Simulation summary

Task: estimate the r2SCAN+rVV10 result for monoclinic Ba8AgGa2 (C2/m).
Answer: density 4.73 g/cm³, energy above competing phases 7 meV/atom, cohesive energy 2.68 eV/atom and states at Fermi level 0.57 per eV per atom

Task: estimate the HSEsol result for cubic Zr3Ni3Sb4 (I-43d).
Answer: magnetic moment 0.00 μB per atom

Q: What does r2SCAN+rVV10, against HSE06's band edges give for Ag on Hg's site in HgZn2Se3 (Cc)?
A: The defect's acceptor level, above the valence-band top is 0.10 eV and the defect's deepest level, from the nearer band edge is 0.10 eV.

Task: estimate the DFT (r2SCAN) result for monoclinic AgZnGaTe3 (Cm).
Answer: formation energy -0.40 eV per atom

Q: What does DFT (r2SCAN) give for the (021) surface of Y2Pd5Zn5 (Pmmm)?
A: The surface energy is 1.40 J/m².

Q: What does r2SCAN+rVV10 give for rhombohedral ZnCN2 (R-3m)?
A: The density is 4.18 g/cm³, the energy above competing phases is 28 meV/atom and the cohesive energy is 4.87 eV/atom.

Q: What does DFT (r2SCAN) give for orthorhombic Mn2Zn5Ga (Pbam)?
A: The volume is 14.0 Å³ per atom.

Task: estimate the r2SCAN+rVV10 result for tetragonal La4Pb2Bi (I-42d).
Answer: volume 34.2 Å³ per atom

Task: estimate the hybrid DFT (HSE06) result for cubic Ca2SiO4 (Fd-3m).
Answer: calculated least direct gap 4.42 eV, density 3.37 g/cm³ and energy above competing phases 254 meV/atom
Experimentally, Ca2SiO4 (form I, monoclinic, P21/c) has a density of 3.27 g/cm³.

Task: estimate the evGW0 result for ScSb3Te6 (R-3m).
Answer: calculated band gap 1.22 eV

Task: estimate the r2SCAN+rVV10 result for rhombohedral K4MgCl6 (R-3c).
Answer: magnetic moment 0.00 μB per atom

Q: What does hybrid DFT (HSE06) give for tetragonal Li2SrPbO4 (I-42m)?
A: The calculated least direct gap is 3.09 eV and the calculated band gap with spin-orbit coupling is 3.08 eV.

Task: estimate the DFT (r2SCAN) result for hexagonal Ni2ZrGe(10-12) surface (P63/mmc).
Answer: surface energy 2.03 J/m²

Q: What does hybrid DFT (HSE06) give for manganotapiolite (MnTa2O6)?
A: The largest atomic moment is 4.22 μB, the magnetisation is 0.00 T and the lead of parallel spins over the best other order is -4 meV per magnetic atom.

Q: What does r2SCAN+rVV10 give for RbAuBi2 (P2/m)?
A: The formation energy is -0.27 eV per atom.

Task: estimate the r2SCANh result for monoclinic Mg7Zn16GeS24 (Pm).
Answer: calculated band gap with spin-orbit coupling 2.59 eV, density 3.43 g/cm³ and energy above competing phases 44 meV/atom

Task: estimate the GW (G0W0@r2SCAN) result for orthorhombic RbDyCdSe3 (Cmcm) (start: r²SCAN) (remark: 4f levels left out).
Answer: calculated band gap 3.58 eV

Q: What does hybrid DFT (HSE06) give for orthorhombic MgGa2SiN4 (Pmn21)?
A: The calculated least direct gap is 4.39 eV.

Q: What does DFT (r2SCAN) give for LiSc7Hf40 (P-62m) (no spin)?
A: The formation energy is 0.02 eV per atom.

Task: estimate the DFT (r2SCAN) result for K2PuO4 (I4/mmm).
Answer: density 5.30 g/cm³, energy above competing phases -35 meV/atom and cohesive energy 4.80 eV/atom

Q: What does DFT (PBEsol) give for inverse Heusler Fe2CoSi(110) surface (F-43m)?
A: The surface energy is 2.59 J/m².

Q: What does DFT (r2SCAN) give for cubic La3Bi5O12(310) surface (I-43m)?
A: The surface energy is 0.80 J/m².

Q: What does hybrid DFT (HSE06) give for ScTaO4 (P21/c)?
A: The volume is 11.7 Å³ per atom.

Q: What does DFT (r2SCAN) give for rhombohedral BaMgO2(11-26) surface (R-3m)?
A: The surface energy is 0.20 J/m².